Calculated properties

crystal & theory & remark & log10 k$_{fwd}$ (s⁻¹ per site, unit coverages) at 200 °C & log10 k$_{fwd}$ (s⁻¹ per site, unit coverages) at 300 °C & log10 k$_{fwd}$ (s⁻¹ per site, unit coverages) at 400 °C \\
\hline
the reaction Al(CH3)2* + MoCl5* → Al(CH3)2Cl* + MoCl4* on Mo(111) & harmonic transition-state theory on r2SCAN+rVV10//rev-vdW-DF2 & the same calculation in rev-vdW-DF2 missed its lab check on barriers; a lower minimum lies just before the saddle; no saddle was found on the path; further bonds break past the saddle & 13.0 & 13.1 & 13.1 \\